Task: estimate the PET-OMat-S (machine-learned potential) result for NiAs-type magnesium selenide [P63/mmc].
Answer: volume 21.0 Å³ per atom